Computed values

DFT-r2SCAN predicts that a sheet of InGaSe2 has a lowest optical-branch frequency at the BZ center (negative for an imaginary mode) of 47.47 cm⁻¹.

GFN1-xTB (tight binding) gives osbornite (TiN) (-0.5% [110] uniaxial strain) a strain-induced change in total energy of 0.156 meV/atom and an applied uniaxial stress (σ > 0 for tension) of -1.356 GPa.

DFT (LDA) predicts that TiZrHfSiO$_8$ (P2) ((100) in-plane biaxial strain of -2%) has a mean atomic volume of 11.4 A^3/atom.

PET-OMat-S (machine-learned potential) gives γ''-FeN (remark: without LO-TO splitting) an ω$_{max}$(Γ) of 608 cm⁻¹.